Simulation summary

one more H atom on CoAl(110) with Al/Co termination and 6.6 H per nm² already adsorbed, 0.91 nm² cell by rev-vdW-DF2 => shortest adsorbate-to-substrate H–Co bond distance 1.71 Å